* C$_{10}$H$_4$Cl$_4$N$_2$O$_2$ (C2/c), pressure: 4.5 GPa: r2SCAN+D3(BJ) distance from C to its farthest first-shell neighbor 1.459 angstrom, volume strain ε$_V$ -17.43 %
* RuRh8 (I4/mmm), +1% biaxial strain in the (001) plane: r2SCAN density of states within about 0.2 eV of the Fermi energy 1.091 states/eV per atom, strain energy 3.821 meV per atom, average in-plane stress (tensile positive) 4.595 GPa
* AuAg$_2$InSn$_4$ (P-3m1): PBEsol volume 23.8 Å³ per atom
* SnBiSe3 (R-3), +0.8% biaxial strain in the (0001) plane: rev-vdW-DF2 strain energy 0.805 meV per atom, average in-plane stress (tensile positive) 0.565 GPa
* cubic BaFeO$_3$ (Pm-3m), uniaxial [111] strain of +1.2%: LDA calculated E$_{gap}$ 0.00 eV
* Ag5HCl4 (I4/mmm): r2SCAN E$_f$ -0.40 eV per atom
* CsNa$_2$TaSe$_3$O (Cm), pressure: 3 GPa: r2SCAN (remark: doubtful) hole effective mass m$_h$* harmonically averaged over directions 1.142 mₑ
* BaRuPtO$_6$ (P-31c): PBEsol E$_f$ -1.36 eV per atom
* Lu3FeO6 (Cmc21): PET-OMat-S (machine-learned potential) (remark: without LO-TO splitting) highest phonon wavenumber at q = 0 (without LO–TO splitting) 654 1/cm
* disodium hexafluoroiridate (Na$_2$IrF$_6$) (P-31m), pressure: 5 GPa: r2SCAN magnetic moment 0.11 μB per atom
* C$_{11}$H$_{20}$N$_2$O$_3$ (P1), pressure: 4 GPa: HSE06+BSE binding energy of the first direct exciton 2.965 eV, lowest bright exciton energy 5.156 eV, refractive index at λ = 589 nm from the Bethe–Salpeter equation 1.770
* Sr$_2$BiTaO$_6$ (Amm2), at the lattice parameters of Ba$_2$BiTaO$_6$: rSCAN hole effective mass m$_h$* harmonically averaged over directions 0.730 mₑ
* Mg$_3$Pt$_3$Al$_2$ (Immm): r2SCAN density of states within about 0.2 eV of the Fermi energy 0.269 states/eV per atom
* CdMn$_3$Se$_2$Te$_2$ (R3m), pressure: 2 GPa: LDA (remark: not the ground state) density of states within about 0.2 eV of the Fermi energy 0.397 states/eV per atom, degree of spin polarisation around E$_F$ -63.70 %, largest single-site spin moment (m$_{max}$) 4.708 μ_B
* UFeSn (P-62m): LDA (remark: doubtful) calculated E$_{gap}$ 0.00 eV
* ScMnPd$_6$ (P4/mmm): LDA E$_f$ -0.49 eV per atom
* SbSc$_3$Se$_6$ (P2$_1$/m): r2SCAN+D3(BJ) average first-shell bond length around the Sc site 2.699 angstrom
* barium aluminum niobate (Ba$_2$AlNbO$_6$) (Fm-3m), -1% isotropic strain within the (111) plane: LAK (remark: doubtful: the result may have an error that comes from the set-up or the analysis) hole effective mass m$_h$* harmonically averaged over directions 1.287 mₑ
* 21R-carborundum, +6.75% [1-100]/[0001] shear strain: PBEsol hole effective mass m$_h$* harmonically averaged over directions 0.568 mₑ, strain energy 23.61 meV per atom, shear stress component 10.78 GPa [experimental value: unstrained SiC (α, hexagonal, P63mc): hole mass = 1 m_e]
* WSeTe (P-3m1), 10% unlike-species pairs, C2/m ordering: rev-vdW-DF2 volume 23.0 Å³ per atom
* Ti$_3$Sn (Pm-3m), -1.2% isotropic strain within the (110) plane: r2SCAN calculated E$_{gap}$ 0.00 eV
* BaSrAu3 (Amm2), at 6 GPa: SOGGA density of states within about 0.2 eV of the Fermi energy 0.460 states/eV per atom
* Ba$_6$MgPbO$_2$ (Fm-3m), -1% isotropic strain within the (001) plane: HSE06 volume 33.7 Å³ per atom
* MgTaAu6 (P4/mmm): BLYP density of states within about 0.2 eV of the Fermi energy 0.711 states/eV per atom
* Y$_2$Ir$_6$Al (C2/m): MACE-MPA-0 (machine-learned potential) E$_f$ -0.60 eV per atom
* C10H16N2O3Se4 (C2/c): r2SCAN+D3(BJ) softest optical mode frequency at q = 0 (negative if unstable) 13.58 1/cm
* Ge$_2$SiN$_4$ (I-42d), uniaxial [001] strain of -1%: PBEsol volume 10.7 Å³ per atom
* L12 Pt$_3$In, uniaxial [110] strain of +1.6%, laterally clamped: PBEsol calculated E$_{gap}$ 0.00 eV [experimental value: unstrained Pt3In (Cu3Au type, Pm-3m): band gap = 0 eV (a metal, no gap)]
* C$_4$Cl$_3$CoO$_4$Ge (R3), at the lattice parameters of C$_4$Cl$_3$CoO$_4$Sn: HSE06+D3 effective mass of electrons 2.87 mₑ
* Ag2BrI (P4/mmm): PBEsol C$_{33}$ 83.99 GPa, C$_{44}$ 8.48 GPa, Poisson's ratio (Hill) 0.383, v$_L$ (polycrystal) 3.080 km s⁻¹, transverse sound velocity v$_t$ of the polycrystalline aggregate 1.340 km s⁻¹, Debye temperature Θ$_D$ from the average sound velocity 154.0 K
* CaPdAl$_6$ (P4/mmm): HSE06 calculated E$_{gap}$ 0.00 eV
* W2TiSe6 (P-6m2): LAK (remark: doubtful: it includes the strain energy of another functional's geometry) E$_f$ -0.66 eV per atom